{"formula": "HCOOH* + F* → HCOO* + HF* on Mo(110) (10.7 F/nm² precoverage)", "case": "slab area 1.12 × 10⁻¹⁴ cm² per cell", "xc": "harmonic transition-state theory on RPBE//rev-vdW-DF2", "remark": "an adsorbed state may be short-lived; the layer rearranges into a higher form than its reference, and a lower one may exist; the layer has a lower arrangement that the search missed", "lg(k_rev/s⁻¹) at 300 °C, site-normalised, unit coverages": 9.0}